Compound; Space group; Case; Functional; Remark; ΔE_f [eV]
ordered RuGe0.5Si0.5; Fm-3m; Ge_Ru^{0}, 32-atom supercell, elemental reference states; r²SCAN; -; 4.74
Nb2CrPt9; P4/mmm; Cr_Pt^{0} (site 2 of 4), 24-atom supercell, elemental reference states; MS0; doubtful: it includes the strain energy of another functional's geometry; 0.92
LaRhPtAl2; P4/nmm; Va_La^{0}, 30-atom supercell, elemental reference states; PET-MAD-S 1.6 (machine-learned potential); -; 4.31
Cs5KBi2; P-6m2; neutral K vacancy, 32-atom cell, from the pure elements; GGA-PBEsol; -; 1.08
ordered BaZr0.5Ti0.5O3; P4mm; Va_O^{0} (next to 1 Ti and 1 Zr), 30-atom supercell, elemental reference states; GGA-PBEsol; doubtful: it relaxed to a cell whose proportions differ from the given one's by over 8%; 6.16
Rb2PdBr4Cl2; I4/mmm; Pd_Br^{0}, 36-atom supercell, elemental reference states; GGA-PBEsol; doubtful; 0.54
ordered NbAs0.125P0.875; P1; O_i^{0}, 32-atom supercell, elemental reference states; MACE-MPA-0 (machine-learned potential); -; -0.49
WRu3Ge4; R3; Va_Ru^{0}, 32-atom supercell, elemental reference states; GGA-PBEsol; -; 0.96
NaYP2S6; P-1; Va_Y^{0}, 40-atom supercell, elemental reference states; HSE; doubtful: it includes the strain energy of another functional's geometry; 9.46
ZrPt3S2Se6; P3m1; S_Se^{0} (site 1 of 6), 36-atom supercell, elemental reference states; r2SCAN+D3(BJ); -; -0.06
Mg6IrPd2; P-3m1; neutral Pd vacancy, 36-atom cell, from the pure elements; SCAN; doubtful: it includes the strain energy of another functional's geometry; 2.30
Ag6InSb; P4/mmm; In_i^{0}, 32-atom supercell, elemental reference states; GGA-PBEsol; -; 2.19
AgCuAl3; I4mm; Cu_Ag^{0}, 45-atom supercell, elemental reference states; r²SCAN; -; -0.15
Ti4Zr2C5; R-3m; Va_C^{0} (5-fold site), 33-atom supercell, elemental reference states; r²SCAN; -; 2.61
La4Ir3Cu; Pmm2; Cu_Ir^{0} (site 2 of 3), 32-atom supercell, elemental reference states; r²SCAN; -; 0.85
A-type Pm2O3; -; Pm_i^{0}, O-rich limit, 30-atom supercell; mBEEF; doubtful: it includes the strain energy of another functional's geometry; 14.99
Ga5Al2P7; R3m; Li_i^{0}, 42-atom supercell, elemental reference states; HSE; doubtful: it includes the strain energy of another functional's geometry; 0.88
ordered W1.5Mo1.5Ni; P4mm; Va_Ni^{0} (next to 8 Mo and 4 W), 32-atom supercell, elemental reference states; mBEEF; doubtful: it includes the strain energy of another functional's geometry; 3.04
Zr2Ti3NbN6; Pmm2; Va_N^{0} (site 2 of 6), 48-atom supercell, elemental reference states; PET-OMAD-S (machine-learned potential); -; 2.14
Y3Ag2Al; P-3m1; Al_Y^{0} (next to 5 Ag, 3 Al and 6 Y), 36-atom supercell, elemental reference states; PET-MAD-S 1.6 (machine-learned potential); -; 1.01
TiMoNi2Al4; Pmm2; Va_Mo^{0}, 32-atom supercell, elemental reference states; HSE; doubtful: it includes the strain energy of another functional's geometry; 1.06
SrPt6Ga4; P-6m2; C_i^{0}, 33-atom supercell, elemental reference states; r²SCAN; -; 3.39
MgLaSn6; P4/mmm; neutral Mg-on-La antisite, 32-atom cell, from the pure elements; HSE; doubtful: it includes the strain energy of another functional's geometry; 3.03
Sr6AuN; C2/m; Sr_i^{0}, 32-atom supercell, elemental reference states; rev-vdW-DF2; doubtful: it includes the strain energy of another functional's geometry; 1.28
Pb3SnSe4; Pmn21; Sn_Se^{0} (site 2 of 3), 32-atom supercell, elemental reference states; r²SCAN; doubtful; 2.36
Zr4InC2S; P-6m2; C_i^{0}, 32-atom supercell, elemental reference states; GGA-PBEsol; -; 2.34
TiRh7; Fm-3m; Va_Ti^{0}, Ti-rich limit, 32-atom supercell; r²SCAN; doubtful; 3.70
Y2Au4ZnGa3; P-4m2; Va_Ga^{0} (5-fold site), 30-atom supercell, elemental reference states; GGA-PBEsol; -; 1.19
SnGe8Si3; Pmm2; Va_Ge^{0} (site 6 of 8), 24-atom supercell, elemental reference states; HSE; doubtful: it includes the strain energy of another functional's geometry; 2.18
MgPb2SnTe4; P2/m; neutral Mg interstitial, 32-atom cell, from the pure elements; PET-MAD-S 1.6 (machine-learned potential); -; 0.44
Au12AgZn3; P4/mmm; Au_i^{0}, 32-atom supercell, elemental reference states; BEEF-vdW; doubtful: it includes the strain energy of another functional's geometry; 3.81
NbMo3S3Se5; Cm; Va_S^{0} (next to 3 Mo), 24-atom supercell, elemental reference states; HSE; doubtful: it includes the strain energy of another functional's geometry; 3.40